Calculated properties

According to GGA-PBEsol, ZnMoS4 (space group P2/c, monoclinic) has a mean distance from the S site to its first shell of neighbours of 2.363 Å.
According to r²SCAN, HgZn2S3 (space group C2, monoclinic) has a mean distance from the S site to its first shell of neighbours of 2.388 Å.
At the r²SCAN level, CsRbH2S2 (space group Pm, monoclinic) shows a mean distance from the S site to its first shell of neighbours of 1.344 Å.
At the r²SCAN+D3(BJ) level, V2S5 (space group P2_1/m, monoclinic) shows a mean distance from the S site to its first shell of neighbours of 2.239 Å.